Simulation summary

- zirconium disulfide (ZrS₂) [R3̄m, #166], sheet, 1 monolayer: rVV10 energy of formation -1.62 eV per atom
- CoAgAl₂ [Fm3̄m, #225]: HSE (remark: doubtful: it includes the strain energy of another functional's geometry) energy of formation -0.01 eV per atom
- In5NP3As [R3m]: r²SCAN energy of formation -0.20 eV per atom
- Ra₂AsI [R3̄m, #166]: r²SCAN energy of formation -1.69 eV per atom
- MoReS₃Se [Cm, #8], sheet, 1 monolayer: optPBE-vdW (remark: doubtful: it includes the strain energy of another functional's geometry) energy of formation -0.53 eV per atom
- ScAuGa [P6₃/mmc, #194]: HSE (remark: doubtful: it includes the strain energy of another functional's geometry) energy of formation -0.80 eV per atom
- V₅InBC [Imm2, #44]: vdW-DF2 energy of formation -0.15 eV per atom
- ScHfPt₄Si₂ [Amm2, #38]: PET-OMAD-S (machine-learned potential) energy of formation -1.15 eV per atom
- Nb₃VMo₂Si₄ [Amm2, #38]: r²SCAN energy of formation -0.55 eV per atom
- CaBi [P4/mmm, #123]: PET-MAD-S 1.6 (machine-learned potential) energy of formation -0.85 eV per atom
- Hf₂TiPd₂Ni₂As₄ [Pm, #6]: PET-OMat-S (machine-learned potential) energy of formation -0.73 eV per atom
- CaPdSn₂ [Cmcm, #63]: DFT-LDA (remark: doubtful: it includes the strain energy of another functional's geometry) energy of formation -0.74 eV per atom
- MgBi₂ [C2/m, #12]: OFR2 (remark: doubtful: it includes the strain energy of another functional's geometry) energy of formation -0.03 eV per atom
- Mo₂Ru₃Ni [P6̄m2, #187]: GGA-PBEsol energy of formation 0.10 eV per atom
- Fe₂BiSb₃F₁₆ [Cm, #8]: HSE energy of formation -2.42 eV per atom
- LaIrPdGa2 [P4/nmm]: GGA-PBEsol energy of formation -0.76 eV per atom
- MnTa₂F₁₂ [P1̄, #2], sheet, 1 monolayer: r2SCAN+rVV10 energy of formation -3.38 eV per atom
- Lu2SiO5 [P21/c]: SevenNet-0 (machine-learned potential) energy of formation -3.44 eV per atom
- ordered ZnSi₀.₅Ge₀.₅P₂ [I4̄, #82]: HSE energy of formation -0.34 eV per atom
- ZrSnS₃Se [Cm, #8], sheet, 1 monolayer: rVV10 energy of formation -0.88 eV per atom
- Nb₂Rh₉Zn [P4/mmm, #123]: PET-OMat-S (machine-learned potential) energy of formation -0.39 eV per atom
- SrCuBi [P6̄m2, #187]: r²SCAN energy of formation -0.60 eV per atom
- ordered Sr₃.₅Ca₀.₅NiS₆ [R32, #155]: PET-OMat-S (machine-learned potential) energy of formation -1.51 eV per atom
- HfNb5C4 [C2/m]: GGA-PBEsol energy of formation -0.63 eV per atom